DFT results

crystal  system  functional  remark  energy relative to the preferred form with site symmetry -42m [eV]  mean nearest-neighbor distance of Be [Å]  shortest nearest-neighbor distance of Be [Å]  longest nearest-neighbor distance of Be [Å]  displacement of Be from the lattice site [Å]  magnetic moment per dopant [μB]
3C-SiC:Be (F-43m, [Be] = 1.5×10²¹ cm⁻³, 3.12% of C sites)  periodic array of neutral dopants, at the undoped r2SCAN lattice, lowest competing form, site symmetry 3m  r2SCAN meta-GGA  not checked against measurements  0.09  2.037  2.026  2.072  0.05  2